DFT results

Within r2SCAN+rVV10, the reaction AsH2* + H* → AsH* + H2(g) (elimination from an adsorbed fragment; the group's H leaves with the other site's H) at two bonded surface atoms (Si-AsH2 and Si-H) on otherwise hydrogen-terminated Si(110) surface (simulation box cross-sectional area: 1.25 nm2) (remark: not checked against measurements; the path's product lies well above the lowest) is found to have an energy of the separated products relative to the initial state of 2.01 eV, a reaction energy (to the adsorbed products, before desorption) of 2.00 eV and a ΔE_des (gaseous product) of 0.02 eV.
Within RPBE//r2SCAN+rVV10, the etch step *Ru + *F → RuF(g) (the Ru is an adatom, and takes F from the terrace) on Ru(0001) with 1.0 F per nm² on its terrace (1.01 nm² cell) (remark: not checked against measurements; its electronic state is in doubt; the open-shell product is less sure) is found to have a ΔE to the separated products of 4.06 eV, an E_des(product) of 3.95 eV and a product desorption energy, starting from its lowest-energy adsorption mode found of 5.04 eV.